Q: What does DFT (PBEsol) give for TaAl3 [Pm-3m]?
A: The wavenumber of the lowest-lying optical phonon at the Brillouin zone centre (negative if imaginary) is 198.5 cm-1.

Task: estimate the GFN1-xTB (tight binding) result for ordered Ga0.75Al0.25P0.75Sb0.25 [Amm2].
Answer: V/N 23.4 Å^3/atom

Task: estimate the r2SCAN+rVV10 result for ScGe2SbSe2S3 [Cm].
Answer: electron band mass 0.38 m0

Q: What does PET-OMat-S (machine-learned potential) give for Ti3Pt2Si (titanium platinum silicide) [P4/mmm] (constrained to the Ti3Pt2Ga lattice)?
A: The wavenumber of the lowest-lying optical phonon at the Brillouin zone centre (negative if imaginary) is 57.16 cm-1.

Task: estimate the SCAN result for BaMgO2 (barium magnesium oxide) [P4/nmm].
Answer: enthalpy of formation -2.92 eV atom⁻¹

Q: What does r2SCAN meta-GGA give for ReB2-type ruthenium diboride [P63/mmc] (-1% uniaxial strain parallel to [0001])?
A: The strain averaged over the two transverse directions is 0.268 %.

Task: estimate the r2SCAN meta-GGA result for double perovskite Ba2LuSbO6.
Answer: enthalpy of formation -2.96 eV atom⁻¹

Task: estimate the r2SCAN meta-GGA result for Sn2CuIn intermetallic [P4/mmm] (remark: doubtful).
Answer: mean Fermi velocity ⟨v_F⟩ 10.57 10⁵ m/s

Q: What does HISS give for CsLiMgO2 (cesium lithium magnesium oxide) [C2/m] (remark: without LO-TO splitting)?
A: The ω_max(Γ) is 588 cm-1.

Q: What does DFT (PBEsol) give for RaMgPH [P3m1]?
A: The V/N is 21.9 Å^3/atom.

Task: estimate the revTPSS result for Pb6S5 (lead sulfide) [C2/m].
Answer: density of electronic states g(E) within roughly 0.4 eV on either side of the Fermi level 0.188 states/eV per atom

Q: What does HSE06 hybrid DFT give for MgCd2Se3 (magnesium cadmium selenide) [Cmc21] (biaxial ε_∥ = -1%, (001) plane)?
A: The longest Cd–X distance (X = first-shell neighbor) is 2.660 Å and the out-of-plane strain normal to (001) is 0.860 %.